Calculated properties

formula  case  functional  remark  result
polar orthorhombic (Pca21) ZrO₂ with Sc on 18.8% of the cation sites and compensating vacancies on 4.69% of the O sites  σ = 0, Zr₂₆Sc₆O₆₁ SQS (one configuration), monodomain, direction 1 = longest axis, direction 3 = +P defined from the fluorite structure  DFT-PBEsol  not checked against measurements; a more distorted form of the stress-free polar phase is lower  piezoelectric modulus e31 0.67 C/m2; piezoelectric modulus e32 -1.14 C/m2; piezoelectric modulus e15 0.13 C/m2; piezoelectric modulus e24 1.11 C/m2
polar orthorhombic (Pca21) Hf₀.₅Zr₀.₅O₂ with Ba on 6.25% of the cation sites and compensating vacancies on 3.12% of the O sites  (111) film, +2% biaxial strain, Hf₁₅Zr₁₅Ba₂O₆₂ SQS cell, single domain, axis 1 = long axis, axis 3 ∥ P (fluorite reference)  DFT (LDA)  not checked against measurements; the polar phase is strongly distorted  piezoelectric modulus e31 -0.93 C/m2; piezoelectric modulus e32 -1.48 C/m2; piezoelectric modulus e15 0.00 C/m2; piezoelectric modulus e24 0.45 C/m2
polar Pca2₁ phase of HfO₂ with 12.5 cat.% Ga and 12.5 cat.% Ta  σ = 0, Hf₂₄Ga₄Ta₄O₆₄ SQS (one configuration), monodomain, direction 1 = longest axis, direction 3 = +P defined from the fluorite structure  DFT (LDA)  not checked against measurements  piezoelectric modulus e31 -2.48 C/m2; piezoelectric modulus e32 -1.74 C/m2; piezoelectric modulus e15 -0.38 C/m2; piezoelectric modulus e24 0.84 C/m2
polar orthorhombic (Pca21) ZrO₂ with Gd on 6.25% of the cation sites and compensating vacancies on 1.56% of the O sites  (111) film, +2% biaxial strain, Zr₃₀Gd₂O₆₃ SQS cell, single domain, axis 1 = long axis, axis 3 ∥ P (fluorite reference)  DFT (LDA)  not checked against measurements  piezoelectric modulus e31 0.85 C/m2; piezoelectric modulus e32 -1.19 C/m2; piezoelectric modulus e15 0.11 C/m2; piezoelectric modulus e24 1.09 C/m2
wurtzite-structure GaN containing 33.3 at.% calcium and 16.7 at.% niobium relative to total cations  unstressed single-domain crystal, disorder represented by a single Ga₂₄Ca₁₆Nb₈N₄₈ quasirandom cell  r²SCAN+rVV10  not checked against measurements  piezoelectric modulus e31 -0.26 C/m2; piezoelectric modulus e15 -0.29 C/m2; effective piezoelectric stress coefficient e31,f of a clamped film -1.07 C/m2
polar orthorhombic (Pca21) HfO2 with Er on 18.8% of the cation sites and compensating vacancies on 4.69% of the O sites  stress-free, one quasi-random Hf26Er6O61 cell, single domain, axis 1 the long one and 3 along the polarization as counted from fluorite  r²SCAN+rVV10  not checked against measurements; the polar phase is strongly distorted  piezoelectric modulus e31 0.97 C/m2; piezoelectric modulus e32 0.06 C/m2; piezoelectric modulus e15 0.35 C/m2; piezoelectric modulus e24 0.70 C/m2
wurtzite AlN with Li on 16.7% of the cation sites and Ta on 16.7% of the cation sites  stress-free, one quasi-random Al32Li8Ta8N48 cell, single domain  hybrid DFT (HSE06)  not checked against measurements  piezoelectric modulus e31 -0.50 C/m2; piezoelectric modulus e15 -0.09 C/m2; effective piezoelectric stress coefficient e31,f of a clamped film -2.92 C/m2
charge-compensated Mo-doped polar orthorhombic Hf₀.₅Zr₀.₅O₂ (Pca2_1) with Mo on 12.5% and vacancies on 6.25% of the cation sites  σ = 0, Zr₁₄Hf₁₂Mo₄O₆₄ SQS (one configuration), monodomain, direction 1 = longest axis, direction 3 = +P defined from the fluorite structure  DFT (r2SCAN)  not checked against measurements; the polar phase is strongly distorted  piezoelectric modulus e31 -2.33 C/m2; piezoelectric modulus e32 -1.18 C/m2; piezoelectric modulus e15 -0.54 C/m2; piezoelectric modulus e24 0.14 C/m2